Simulation summary

[r²SCAN molecular dynamics] Si(100)-(2×1), with one F on each dimer atom, one impact of a neutral 25 eV Ar atom, incident along the normal, aimed at a point 0.1 Å from the highest atom, which is F, on a line that passes 0.11 Å from F 1.5 Å above the top and 0.60 Å from Si at the top, slab at 0 K (remark: not checked against measurements; one trajectory, not a mean): number of the slab's bonds left broken (between the atoms that remain, after relaxing) = 2, number of new bonds in the slab (between the atoms that remain, after relaxing) = 2
[r²SCAN molecular dynamics] pristine platinum (111) surface, one impact of a neutral 14.3 eV Xe atom, incidence angle 45° from the surface normal, impact parameters 1.31 and 1.61 Å to two top-layer Pt atoms, slab at 0 K (remark: not checked against measurements; one trajectory, not a mean): number of the slab's bonds left broken = 0.00
[r²SCAN molecular dynamics] pristine molybdenum (110) surface, one impact of a neutral 15 eV Ar atom, normal incidence, aimed 0.1 Å from the topmost Mo atom, impact parameters 0.10 Å to top-layer Mo and 1.47 Å to Mo lying 2.1 Å below the top, slab temperature 0 K (remark: not checked against measurements; one trajectory, not a mean): number of the slab's bonds left broken = 0.00
[r²SCAN molecular dynamics] bare (-111)-oriented monoclinic HfO₂ surface, one impact of a neutral 35 eV Ar atom, incident along the normal, aimed at a point 0.1 Å from the highest Hf atom, on a line that passes 1.69 Å from O at the top and 0.10 Å from Hf 0.9 Å below the top, slab at 0 K (remark: not checked against measurements; one trajectory, not a mean): number of the slab's bonds left broken = 0.00
[r²SCAN molecular dynamics] pristine tungsten (100) surface, one impact of a neutral 15 eV He atom, incident along the normal, on a line that passes 0.81 Å from W at the top and 1.67 Å from W 1.5 Å below the top, slab at 0 K (remark: not checked against measurements; one trajectory, not a mean): number of the slab's bonds left broken = 0.00